First-principles data

We ran AM05 on Pt3GeS4 (Pmm2, no. 25) (remark: doubtful: it includes the strain energy of another functional's geometry) and found that its formation energy is -0.01 eV/atom.

We ran SevenNet-l3i5 (machine-learned potential) on KTaO2 (R3m) and found that its formation energy is -2.03 eV/atom.

When MgMn4SeTe4 (R3m, no. 160) is calculated with PBEsol, the formation energy is -0.10 eV/atom.

We ran SevenNet-0 (machine-learned potential) on Ag2GeTe3 (Cmc21, no. 36) and found that its formation energy is -0.11 eV/atom.

When Zr3S2Se2Te2 (P3m1, no. 156) is calculated with rev-vdW-DF2, the formation energy is -1.32 eV/atom.

We ran PET-OMAD-S (machine-learned potential) on Li4HfS4 (I-42m, no. 121) and found that its formation energy is -1.35 eV/atom.

We ran MACE-MPA-0 (machine-learned potential) on Ta4Fe2NiPdSn4 (I-4, no. 82) and found that its formation energy is -0.10 eV/atom.

When La2CuP2O (C2/m) is calculated with MACE-MPA-0 (machine-learned potential), the formation energy is -1.82 eV/atom.

When La2NSF (C2/m, no. 12) is calculated with SG4 (remark: doubtful: it includes the strain energy of another functional's geometry), the formation energy is -2.42 eV/atom.

When Zr2Ti2C3N (R-3m, no. 166) is calculated with rev-vdW-DF2, the formation energy is -1.16 eV/atom.

When Co6Sn5Al (Cmmm, no. 65) (ferromagnetic) is calculated with PBEsol, the formation energy is -0.01 eV/atom.

We ran MS0 on Nb6AgPd3 (Amm2, no. 38) and found that its formation energy is -0.20 eV/atom.

We ran LDA on K2CdSiTe4 (I-42m, no. 121) (I-42m-ordered, unlike-pair fraction 33%) (remark: doubtful: it includes the strain energy of another functional's geometry) and found that its formation energy is -0.53 eV/atom.

When Cd3Zn2Se3TeS (Cm, no. 8) is calculated with r²SCAN, the formation energy is -0.73 eV/atom.

When Au3CoSn3 (R-3) is calculated with r²SCAN, the formation energy is 0.11 eV/atom.

When BaPtPb (P213, no. 198) is calculated with PET-MAD-S 1.6 (machine-learned potential), the formation energy is -0.76 eV/atom.